MACE-MPA-0 (machine-learned potential) run on GaAuMgSr [R3m, rhombohedral] finished: G_VRH = 15.55 GPa, VRH-averaged elastic modulus E = 38.80 GPa, C11 = 84.71 GPa, C12 = 31.55 GPa, C13 = 14.92 GPa, C33 = 16.98 GPa
PET-MAD-S 1.6 (machine-learned potential) run on Zn2LaSrSb2 [P-3m1, trigonal] finished: G_VRH = 31.16 GPa, VRH-averaged elastic modulus E = 76.69 GPa, C11 = 98.21 GPa, C12 = 27.80 GPa, C13 = 28.14 GPa, C33 = 68.16 GPa
PET-OMAD-S (machine-learned potential) run on SnHgPb2Se4 [P2/m, monoclinic] finished: G_VRH = 16.66 GPa, VRH-averaged elastic modulus E = 45.26 GPa, ν_VRH = 0.359, aggregate compressional wave velocity VP = 3.023 km s⁻¹, transverse wave speed cT in a polycrystalline solid = 1.419 km s⁻¹, Debye temperature derived from elastic moduli = 159.8 K
PET-OMat-S (machine-learned potential) run on HgNa2SiS4 [I-42m, tetragonal] finished: G_VRH = 9.73 GPa, VRH-averaged elastic modulus E = 26.82 GPa, C11 = 46.45 GPa, C12 = 33.94 GPa, C13 = 26.91 GPa, C33 = 64.58 GPa